Crystal  Space group  Case  Theory  Remark  Result
benzene adsorbed on Si(100)-(2×1), with one H on each dimer atom  -  molecular adsorbate, areal density 0.85 nm⁻²  r2SCAN+rVV10  -  surface deformation energy 0.00 eV; distortion energy of the adsorbate, E_dist,ads 0.00 eV; adsorbate-surface interaction energy E_int at the adsorbed geometry -0.27 eV; ΔEc,nl on adsorption (nonlocal dispersion term) -0.19 eV
the gas-phase dissociation Ru(C2H4) → Ru + C2H4  -  -  r2SCAN-D4//ωB97X-D3(BJ)  not checked against measurements; an atom's spin-orbit lowering may be too small  bond dissociation energy at 0 K 1.72 eV
the aqueous conversion of [ZrBr(OH)3(H2O)2] (distorted octahedral, singlet) to [ZrBr(OH)3(H2O)3] (pentagonal bipyramidal, singlet)  -  balanced by liquid water  PBE0-D3(BJ)/SMD//B3LYP-D4 with no outer waters  not checked against measurements  standard Gibbs energy change (ΔG°, 25 °C) 42.5 kJ mol⁻¹
clean cobalt (0001) surface  -  ordered monolayer of the alkyne C14H26 (R-C≡CH → RCC* + ½ H2, R = dodecyl), 1-molecule cell, 4.76 molecules/nm²  r2SCAN+rVV10 on rev-vdW-DF2 geometries  this kind of calculation missed its lab check; such changes were mostly too negative  work-function modification Δϕ due to the coating -1.48 eV
an O vacancy holding one H in amorphous In-Ga-Zn oxide (In:Ga:Zn = 1:1:2)  -  charge -1, with H bonded to Ga at 1.67 Å, Zn at 1.71 Å, and 2.75 Å from the nearest O  r²SCAN  a learned potential made the glass; this method's wavenumbers just missed their lab check  highest harmonic wavenumber of H 1673 cm-1; Bader charge of the hydrogen atom -0.46 e
freestanding (100)-oriented Hf₀.₅Zr₀.₅O₂ thin film 4 cation layers thick, cut from the ferroelectric orthorhombic Pca2_1 phase  -  polar along c, Hf and Zr ordered in alternate layers, after adsorption of 2 H₂O on each face of the 26 Å² cell  PBEsol on r2SCAN+rVV10 geometries  not checked against measurements  ΔE vs. bulk m-phase (P21/c) and free H₂O at 0 K 3.7 meV per cation; polymorph energy of the bulk from which the slab was cut, measured from the monoclinic (P21/c) bulk 55.2 meV per cation
isolated Sr⁰–Au⁰ atom pair  -  Φ = V/VC, with VC the bare-nucleus Coulomb repulsion, lowest electronic state found  scalar-relativistic r2SCAN  not checked against measurements  ratio of the interatomic potential to the unscreened nuclear Coulomb repulsion at 2.4 Å -0.000133
bare ZrN(100)  -  surface N atom (bonded to 5 Zr; level with the surface's top heavy atom; one of 13 alike)  PBEsol ΔSCF on r2SCAN+rVV10 geometries  its lab check passed, but had no case like this  N 1s core-level binding energy (CLBE, Fermi-level reference, aligned to one measured peak) 397.11 eV; N 1s CLS relative to the substrate component -0.38 eV
WCl6 adsorbed on β-Si3N4(0001) with 6.0 NH2 and 6.0 NH per nm²  -  coverage 0.67 per nm², intact  r2SCAN+rVV10  the gap nearly closes, so it's sensitive to the cell and method  minimum nonbonded Cl(ads)···H(surf) distance 2.75 angstrom; largest Δd(W-Cl) on adsorption 0.038 angstrom
α-cristobalite SiO₂(101) at a single-silanol coverage of 4.9 groups/nm²  -  etch step (*CH2)SiF2(CH3) + HCl(g) → *CH3 + SiClF2(CH3)(g) (HCl breaking the last Si-C back bond), 1.63 nm² surface cell  r2SCAN+rVV10  so low a frequency is only rough  lower limit on the imaginary-mode frequency νi at the saddle point 183 cm-1
low-density amorphous InGaZnO₄ (4.75 g/cm³)  -  O atom (neighbours Zn at 1.90 Å (which has 4 O), In at 2.07 Å (4 O), In at 2.15 Å (5 O); 2.91 Å from the defect) at an O vacancy holding two H (charge 0; as two H on metals; the missing O was bonded to 2 In and 1 Ga; nearest metals Ga at 1.9 Å, In at 2.3 Å, In at 2.3 Å, In at 3.5 Å and Zn at 4.0 Å)  r²SCAN  such values missed their lab check; a learned potential made the glass  ¹⁷O quadrupolar coupling constant C_Q 4.83 MHz; quadrupolar asymmetry 0.80
near-interface V_O, a-Al₂O₃ on bixbyite In₂O₃(001)  -  at a depth of 0.1 Å in amorphous Al₂O₃ from interface 1, with 2 Al and 2 In nearest neighbors  HSE  one site in one model; one charge is only metastable; a nearby site is lower; a lower state of another sort isn't counted; includes a wider rearrangement of the stack; not converged with the cell's size; a lower structure may be missing; this method missed its lab check  (+2/0) charge transition level above the a-Al₂O₃ VBM 2.84 eV; EC − Et (+2/0, a-Al₂O₃) 2.60 eV
LaF3(0001)  -  ligand transfer F* + SiCl(CH3)3 → Cl* + SiF(CH3)3, which hands Cl to a top La atom (originally bonded to 9 F), 1.33 nm² cell  rev-vdW-DF2//r2SCAN+rVV10  not checked against measurements  adsorption energy before reaction (negative if bound) -0.49 eV; overall reaction energy, separated reactants to separated products -0.46 eV; reaction energy from the separated reactants to the adsorbed products, before desorption -0.08 eV
gas-phase reaction Al(CH3CH(CH3)O)(N(CH3)2)2 → AlH(N(CH3)2)2 + CH3C(CH3)O  -  -  ωB97M(2)//PBE0-D3(BJ)  the same calculation in ωB97M-V missed its lab check on main-group barriers; the saddle lies below the separated products  transition-state enthalpy relative to reactants at 298 K, one step 154.6 kJ mol⁻¹
bare TiN(100) surface  -  reaction Hf(NMe2)4 → C8H23HfN4* + H* (by C-H scission, on the surface's metal atoms; Hf(NMe2)4 = tetrakis(dimethylamido)hafnium) at a full inhibitor layer of aniline (bound by aniline → C6H6N* + ½ H2; 4.5 per nm²), 1.78 nm² surface unit cell, gas-phase pressure of 10 Pa  transition-state theory on r2SCAN+rVV10  not checked against measurements; from a constrained structure, not a true saddle; with estimated vibrations  log10 of the reaction probability at 250 °C -37.9
Si(110) surface with its remaining dangling bonds terminated by H  -  reaction F* + H* → HF(g) (recombinative desorption) at two bonded surface atoms (Ge-F and Ge-H), 1.25 nm² surface cell  rev-vdW-DF2//r2SCAN+rVV10  not checked against measurements  energy change of reaction, final state = separated products 1.56 eV; ΔE_rxn (adsorbed products, before desorption) 1.38 eV; ΔE_des of the gaseous product 0.18 eV
w-AlN:B with B at 16.7% of cation sites  -  (0001) thin film, in-plane biaxial strain -2%, one Al₄₀B₈N₄₈ quasirandom supercell, homogeneous ferroelectric switching along the path through the planar h-BN-like configuration  DFT-LDA  not checked against measurements  energy barrier for polarization reversal 454.7 meV per formula unit; energy of the switched state relative to the initial state, with the dopant sites unchanged 1.0 meV per formula unit
the reaction BCl3* → BCl2* + Cl* on Ru(0001)  -  -  harmonic transition-state theory on optB88-vdW//rev-vdW-DF2  the same calculation in rev-vdW-DF2 missed its lab check on barriers  log10 of the forward rate constant in s⁻¹ at 200 °C 12.4; log10 of the forward rate constant in s⁻¹ at 300 °C 12.4; log10 of the forward rate constant in s⁻¹ at 400 °C 12.5; log₁₀(k_−1/s⁻¹), reverse step, per site with θ = 1 for each reacting adsorbate, T = 300 °C 4.4; base-10 logarithm of the reactive sticking coefficient at 300 °C 0.0
amorphous In-Ga-Zn oxide (In:Ga:Zn = 10:1:1)  -  In atom (bonded to 5 O at 2.10 to 2.19 Å), defect-free, quenched sample 3  LAK on r2SCAN geometries  such values missed their lab check, which had only other elements; a learned potential made the glass  ¹¹⁵In nuclear quadrupole coupling constant (C_Q) 87 MHz
gas-phase reaction Si(NHMe)4 → SiH(NHMe)3 + HN=CH2  -  -  transition-state theory on PBE0-D3(BJ)  not checked against measurements  base-10 logarithm of the high-pressure limiting rate constant (in s⁻¹) at 200 °C -23.0; base-10 logarithm of the high-pressure limiting rate constant (in s⁻¹) at 300 °C -16.7; base-10 logarithm of the high-pressure limiting rate constant (in s⁻¹) at 400 °C -12.3
NSc  Fm3̄m  slip by 1/6[-1-12] on (111)  r²SCAN  -  magnitude of the slip vector 1.836 angstrom
B2 NiAl  Pm-3m  Cr on Ni's site  RPBE  not checked against measurements  one third of the trace of the isotropic elastic dipole tensor, Tr(P)/3 (positive if the defect expands the lattice) 4.6 eV
V_O defect in amorphous In-Ga-Zn oxide, In/Ga/Zn = 2/3/1  -  174-atom cell, configuration 3, Fermi energy at the conduction band edge, ½O₂ reference  HSE06 (relaxed in HSE06)  a learned potential made the glass; not checked against measurements  formation energy of the most stable site plus percolation barrier for migration, charge +2 3.82 eV
Mo(110) with half a monolayer of O adsorbed at three-fold hollows in a (2×1) pattern  -  C atom (bonded to 3 F and C) of intact adsorbed CF3COOH, 0.89 nm⁻² coverage  r2SCAN ΔSCF on r2SCAN+rVV10 geometries  not checked against measurements; at best metastable, as a reacted form is lower  C 1s core-level shift (CLS) referenced to C with 3 F and one C as neighbors in the free CF₃COOH molecule, with the surface's pre-adsorption work function added -1.67 eV; initial-state part of the C 1s XPS chemical shift relative to carbon with 3 F and one C as bonded neighbors in CF₃COOH vapor (work function of the surface before adsorption added) 0.74 eV; C 1s final-state shift vs. C bonded to 3 F and one C in gas-phase CF₃COOH after addition of the adsorbate-free substrate's work function -2.41 eV
gaseous Ni(Me-amd)2  -  10 Pa in 100 Pa of N2, Me-amd: N,N'-dimethylacetamidinate  unimolecular rate theory on ωB97M-V//PBE0-D3(BJ)  this method missed its lab check on main-group rates; the fastest channel needs a change of spin, so may be far slower  upper-limit log10 k_tot (k_tot in s⁻¹), single-step unimolecular dissociation, all channels, 100 °C -15.3; upper-limit log10 k_tot (k_tot in s⁻¹), single-step unimolecular dissociation, all channels, 200 °C -7.4; upper-limit log10 k_tot (k_tot in s⁻¹), single-step unimolecular dissociation, all channels, 300 °C -2.3; upper-limit log10 k_tot (k_tot in s⁻¹), single-step unimolecular dissociation, all channels, 400 °C 1.3; temperature at which the maximum estimate of the total one-step unimolecular dissociation rate reaches 0.01 s⁻¹ 305 °C
polar Pca2₁ phase of HfO₂ with 3.12 cat.% Sc and 3.12 cat.% Nb  -  no applied stress, one SQS realization with cell contents Hf₃₀ScNbO₆₄  r²SCAN  not checked against measurements  direction-averaged optical permittivity 4.77
gas-phase reaction [Ba(OH)2]2 → 2 Ba(OH)2  -  -  ωB97M-V//PBE0-D3(BJ)  not checked against measurements  dissociation enthalpy at 298 K 215.1 kJ mol⁻¹; Gibbs energy change on reaction at 298 K and 1 bar 169 kJ mol⁻¹; Gibbs energy change on reaction at 500 K and 1 bar 137 kJ mol⁻¹; Gibbs energy change on reaction at 700 K and 1 bar 106 kJ mol⁻¹
the gas-phase dissociative electron attachment e⁻ + CClBrI2 → CClBrI⁻ + I  -  -  PBE0-D3(BJ)//ωB97X-D3(BJ)  not checked against measurements  thermodynamic threshold (T = 0 K) -0.60 eV
W(110)–amorphous SiO₂–W(110) junction with O added at an areal density of 1.8 nm⁻²  -  O atom (bonded to 3 W at 2.00 to 2.12 Å; 1.1 Å outside the electrode's outer plane) in a stack  PBEsol ΔSCF on r2SCAN geometries  atoms' shifts narrowly missed their lab check; one small model of the interface; the stack has a lower, rebuilt form; the oxide's binding energies are probably too high  O 1s core-electron binding energy (CEBE) from the Fermi level, with one-line calibration to experiment 530.83 eV
amorphous In-Zn oxide (In:Zn = 1:3)  -  Zn atom (bonded to 4 O; 3.59 Å from the defect) at interstitial H (charge +1; as a hydroxyl; nearest metals Zn at 2.5 Å, Zn at 2.5 Å, Zn at 2.6 Å, Zn at 2.6 Å and Zn at 2.6 Å)  r²SCAN  not checked against measurements; a learned potential made the glass; includes a lasting rearrangement of the glass; without the cell's charged background, about 0.2 eV higher per unit of positive charge; with the core hole its sign may differ  Zn 1s binding energy shift without final-state effects, relative to the Zn average in the defect-free film -0.08 eV; Zn 1s binding energy shift in the initial-state approximation, relative to the same atom without the defect 0.06 eV
Cu2O  Pn-3m  N on O's site, in its lowest form at each charge  HSE  the supercell may bias an open shell's anisotropy; not checked against measurements  ε(0/-1) − E_VBM at ΔV/V = -1.5% (hydrostatic) 0.620 eV; ε(0/-1) − E_VBM at ΔV/V = +1.5% (hydrostatic) 0.639 eV; charge transition level ε(0/-1) relative to the VBM at -2% biaxial strain in the (001) plane, most favorable defect orientation 0.604 eV; charge transition level ε(0/-1) relative to the VBM at +2% biaxial strain in the (001) plane, most favorable defect orientation 0.601 eV; (0/-1) charge transition level above the VBM at -1% strain under uniaxial stress along [110], most favorable defect orientation 0.619 eV; (0/-1) charge transition level above the VBM at +1% strain under uniaxial stress along [110], most favorable defect orientation 0.624 eV
an extra Ga atom in fluorosilicate glass (SiOF) with 7% F  -  mean over cells' lowest sites  PBEsol on r2SCAN geometries  not checked against measurements; the glass is a bond-switching model  (+1/0) donor level above the valence band 4.77 eV